[transition-state theory on r2SCAN+rVV10 (no better than guessing on published processes)] bare Cu(111) versus methylated amorphous SiO2 (a model of SiOCH), with 2.8 Si-CH3 and 1.4 OH per nm², initial uptake of bis(ethylcyclopentadienyl)ruthenium after the inhibitor 1,3-dimethylimidazol-2-ylidene (100 Pa; a layer with a one-molecule gap in each cell wherever it stays), precursor at 10 Pa (remark: this method missed its lab check on sticking probabilities; first steps on ideal surfaces, not a film's selectivity; one patch of a glass that a learned potential made; the limits are for a further step that takes 1 s or no time; the slab may have a lower form; this approach missed its lab check on selectivity; uptake on Cu(111) is rough; uptake on SiOCH may be too high): lower bound on the uptake rate on Cu(111) relative to that on SiOCH at 150 °C, as log10 = 6.1, upper estimate of log10 of the uptake rate on Cu(111) relative to SiOCH at 150 °C = 10.0